First-principles data

When Ga on Be's site in wurtzite BeO in P63mc (charge -1, no free-carrier scattering, 1e20 defects/cm³) is calculated with HSE06 (partly with r2SCAN force constants) + T-matrix and Boltzmann transport (remark: the same calculation in r2SCAN missed its lab check on dopants that give free carriers; the defect's scattering is probably a little low), the in-plane (⊥ c) lattice thermal conductivity at 300 K is 112 W/m-K and the lattice thermal conductivity along the c axis at 300 K is 121 W/m-K.

When H on Sb's site in AlSb in F-43m (neutral, H relaxed off the site, like an interstitial beside a vacancy) is calculated with PBEsol (partly with r2SCAN force constants) + T-matrix and Boltzmann transport (remark: the same calculation in r2SCAN missed its lab check; rough, as an atom is too loosely held to be harmonic), the lattice thermal conductivity at 300 K for a defect concentration of 1 × 10¹⁷ cm⁻³ is 39.6 W/m-K, the phonon thermal conductivity at 300 K and a defect density of 1 × 10¹⁸ cm⁻³ is 33.5 W/m-K, the phonon contribution to the thermal conductivity at 300 K with 1 × 10¹⁹ defects per cm³ is 19.9 W/m-K and the lattice thermal conductivity at 300 K for a defect concentration of 1 × 10²⁰ cm⁻³ is 6.93 W/m-K.

When Ti_C in 4H-SiC (4H polytype, off-site Ti_C(h) resembling Ti_i next to V_C, charge state +1, 1 unpaired electron, phonon–free-carrier scattering excluded, averaged over directions) is calculated with PBEsol (partly with r2SCAN force constants) + T-matrix and Boltzmann transport (remark: the same calculation in r2SCAN missed its lab check on dopants that give free carriers; the defect's scattering is probably a little low; leaves out scattering by the defect's spin or reorientation; rough, as it's largely extrapolated to long waves; from a small supercell, whose images affect the defect strongly), the phonon thermal conductivity at 300 K and a defect density of 1 × 10²¹ cm⁻³ is 57.7 W/m-K.

When Gd_Ga in ZnInGaO₄ (zinc indium gallium oxide) in R3m, #160 (ordered model, charge q = 0, n_def = 1×10²⁰ cm⁻³) is calculated with r2SCAN + T-matrix and Boltzmann transport (remark: this method missed its lab check; the real, disordered material conducts heat much less well), the in-plane (⊥ c) lattice thermal conductivity at 300 K is 21.3 W/m-K and the lattice thermal conductivity along the c axis at 300 K is 14.8 W/m-K.

We ran HSE06 (partly with r2SCAN force constants) + T-matrix and Boltzmann transport on I on C's site in C in Fd-3m (charge +2, 1 unpaired electron, no free-carrier scattering) (remark: the same calculation in r2SCAN missed its lab check on dopants that give free carriers; leaves out scattering by the defect's spin or reorientation; rough, as it's largely extrapolated to long waves; from a small supercell, whose images affect the defect strongly) and found that its phonon thermal conductivity at 300 K and a defect density of 1 × 10²¹ cm⁻³ is 80.4 W/m-K.

When H_O in α-Al₂O₃ in R3̄c, #167 (defect charge -2, spin moment 1 μB, off-center H in a vacancy-interstitial-like configuration, scattering by free carriers excluded, direction-averaged) is calculated with r2SCAN + T-matrix and Boltzmann transport (remark: this method missed its lab check on dopants that give free carriers; the defect's scattering is probably a little low; leaves out scattering by the defect's spin or reorientation), the lattice thermal conductivity at 300 K for a defect concentration of 1 × 10¹⁷ cm⁻³ is 39.5 W/m-K, the phonon thermal conductivity at 300 K and a defect density of 1 × 10¹⁸ cm⁻³ is 39.2 W/m-K, the phonon contribution to the thermal conductivity at 300 K with 1 × 10¹⁹ defects per cm³ is 36.7 W/m-K, the lattice thermal conductivity at 300 K for a defect concentration of 1 × 10²⁰ cm⁻³ is 25.4 W/m-K and the phonon thermal conductivity at 300 K and a defect density of 1 × 10²¹ cm⁻³ is 10.5 W/m-K.

When Ge_Zr in monoclinic ZrO₂ (uncharged defects, mean over crystal directions) is calculated with HSE06 (partly with r2SCAN force constants) + T-matrix and Boltzmann transport (remark: the same calculation in r2SCAN missed its lab check; the host's anharmonic force constants fit less well than usual), the lattice thermal conductivity at 300 K for a defect concentration of 1 × 10¹⁷ cm⁻³ is 10.6 W/m-K, the phonon thermal conductivity at 300 K and a defect density of 1 × 10¹⁸ cm⁻³ is 10.6 W/m-K, the phonon contribution to the thermal conductivity at 300 K with 1 × 10¹⁹ defects per cm³ is 10.4 W/m-K, the lattice thermal conductivity at 300 K for a defect concentration of 1 × 10²⁰ cm⁻³ is 9.20 W/m-K and the phonon thermal conductivity at 300 K and a defect density of 1 × 10²¹ cm⁻³ is 5.69 W/m-K.

We ran r2SCAN + T-matrix and Boltzmann transport on Na_Ga in beta-Ga₂O₃ (oct. Ga site, uncharged, defect conc. 1E20/cm³, direction-averaged) (remark: this method missed its lab check; rough, as an atom is too loosely held to be harmonic) and found that its κph at 300 K for a 20 nm phonon-boundary scattering length is 4.88 W/m-K, its κph at 300 K for a 100 nm phonon-boundary scattering length is 7.07 W/m-K and its κph at 300 K for a 1000 nm phonon-boundary scattering length is 9.15 W/m-K.

We ran r2SCAN + T-matrix and Boltzmann transport on Mo on In's site in bixbyite In2O3 in Ia-3 (C2-symmetric In site, charge +2, 1 unpaired electron, no free-carrier scattering, 1e20 defects/cm³) (remark: this method missed its lab check on dopants that give free carriers; the defect's scattering is probably a little low; leaves out scattering by the defect's spin or reorientation) and found that its κph at 300 K for a 20 nm phonon-boundary scattering length is 3.45 W/m-K, its κph at 300 K for a 100 nm phonon-boundary scattering length is 5.68 W/m-K and its κph at 300 K for a 1000 nm phonon-boundary scattering length is 9.61 W/m-K.

When H_Sb in zinc-blende GaSb in F4̄3m, #216 (charge-neutral defect, H relaxed from the lattice site to an interstitial-like position next to a vacancy) is calculated with PBEsol (partly with r2SCAN force constants) + T-matrix and Boltzmann transport (remark: the same calculation in r2SCAN missed its lab check; rough, as it's largely extrapolated to long waves; from a small supercell, whose images affect the defect strongly; the host's gap nearly or wholly closes in this functional; rough, as an atom is too loosely held to be harmonic), the phonon thermal conductivity at 300 K and a defect density of 1 × 10²¹ cm⁻³ is 2.06 W/m-K.

We ran PBEsol (partly with r2SCAN force constants) + T-matrix and Boltzmann transport on Sr on Si's site in beta-Si3N4 in P63/m (charge -2, Sr relaxed off the site, like an interstitial beside a vacancy, no free-carrier scattering, 1e20 defects/cm³) (remark: the same calculation in r2SCAN missed its lab check on dopants that give free carriers; the defect's scattering is probably a little low; this method makes the pure crystal's conductivity far too high) and found that its in-plane (⊥ c) lattice thermal conductivity at 300 K is 43.4 W/m-K and its lattice thermal conductivity along the c axis at 300 K is 71.2 W/m-K.

When B_Hf in monoclinic HfO₂ (charge state +3, off-site B (interstitial–vacancy-like), free-carrier scattering neglected, defect concentration 1×10²⁰ cm⁻³, directionally averaged) is calculated with r2SCAN + T-matrix and Boltzmann transport (remark: this method missed its lab check on dopants that give free carriers; the host's anharmonic force constants fit less well than usual), the lattice thermal conductivity at 300 K with defect scattering from the mass difference only is 12.2 W/m-K.

When H_P in zinc-blende BP in F4̄3m, #216 (off-centre H configuration with q = +2, phonon–electron scattering omitted) is calculated with r2SCAN + T-matrix and Boltzmann transport (remark: this method missed its lab check on dopants that give free carriers; rough, as it's largely extrapolated to long waves), the phonon thermal conductivity at 300 K and a defect density of 1 × 10²¹ cm⁻³ is 42.0 W/m-K.

We ran r2SCAN + T-matrix and Boltzmann transport on Zr_Mg in rock-salt MgO (1 × 10²⁰ cm⁻³ defects in the +1 charge state, 1 unpaired electron each, excluding scattering by free carriers) (remark: this method missed its lab check on dopants that give free carriers; the defect's scattering is probably a little low; leaves out scattering by the defect's spin or reorientation) and found that its κph at 300 K for a 20 nm phonon-boundary scattering length is 15.9 W/m-K, its κph at 300 K for a 100 nm phonon-boundary scattering length is 23.7 W/m-K and its κph at 300 K for a 1000 nm phonon-boundary scattering length is 31.1 W/m-K.

When Moᵢ in zinc-blende BN (neutral, defect concentration 1 × 10²⁰ cm⁻³) is calculated with r2SCAN + T-matrix and Boltzmann transport (remark: this method missed its lab check), the phonon thermal conductivity at 300 K including only the defect's force-constant perturbation and not its mass is 214 W/m-K.

We ran HSE06 (partly with r2SCAN force constants) + T-matrix and Boltzmann transport on Asᵢ in wurtzite AlN in P6₃mc, #186 (charge q = 0, spin moment 1 μB, orientationally averaged) (remark: the same calculation in r2SCAN missed its lab check; leaves out scattering by the defect's spin or reorientation) and found that its lattice thermal conductivity at 300 K for a defect concentration of 1 × 10¹⁷ cm⁻³ is 337 W/m-K, its phonon thermal conductivity at 300 K and a defect density of 1 × 10¹⁸ cm⁻³ is 318 W/m-K, its phonon contribution to the thermal conductivity at 300 K with 1 × 10¹⁹ defects per cm³ is 236 W/m-K and its lattice thermal conductivity at 300 K for a defect concentration of 1 × 10²⁰ cm⁻³ is 100 W/m-K.